Computed values

## film of hexagonal Nb3S4(10-10) on cubic BeS(110)
r²SCAN+rVV10 results
remark: this method failed a lab check: work of separation
work of separation: 1.21 J/m²

## c-BN(110) covered by PdSn
r²SCAN with HSE06 band edges results
remark: this method failed its lab check
electron barrier: 2.42 eV
hole barrier: 3.36 eV

## amorphous Al0.9Si0.1O0.34N0.8 on 4H-SiC
r²SCAN with hybrid band edges results
remark: a learned potential made the glass; this method failed a lab check: barrier for electrons
electron barrier: 0.412 eV

## Mg0.375Zn0.625O/ZnO on In0.3125Al0.6875N(0001)
HSE06+SOC results
remark: this method failed a lab check: barrier for holes
hole barrier from the first layer into the second: -0.325 eV

## Si(111) covered by ErZn12
r²SCAN results
interface energy: 0.80 J/m²

## I4/mmm K2MgH4(001) on P-3m1 Nd2O2S(01-11)
r²SCAN+rVV10 results
work of separation: 0.50 J/m²
shortest distance across: 2.67 Å
interface dipole: -1.24 eV

## film of hexagonal C(0001) on cubic GaP(110)
r²SCAN+rVV10 results
shortest distance across: 3.38 Å
interface dipole: -0.31 eV

## InP(110) covered by PtGa2
r²SCAN with HSE06 band edges results
remark: this method failed a lab check: a barrier's change between two contacts on one III–V crystal; this method failed a lab check: a barrier's change between two nitrides or other such compounds on Si or Ge
electron barrier: 0.34 eV
hole barrier: 1.00 eV

## amorphous Si0.9Pr0.1O1.95 on GaN
r²SCAN results
remark: a learned potential made the glass
insulator density: 2.580 g/cm³
insulator's optical permittivity: 2.256

## P21/c LaTaO4(100) on P-43m Cu3TaS4(110)
r²SCAN+rVV10 results
work of separation: 0.87 J/m²
shortest distance across: 1.96 Å
interface dipole: -1.02 eV

## HfPd3 on ZnO(000-1)
r²SCAN with HSE06 band edges results
remark: this method failed its lab check
electron barrier: 1.23 eV
hole barrier: 1.26 eV

## TiN(001)–Sn-terminated SrSnO3(010) interface
r²SCAN+rVV10 results
remark: this method failed its lab check
work of separation: 2.42 J/m²
work of adhesion (at most twice the metal's surface energy): 2.42 J/m²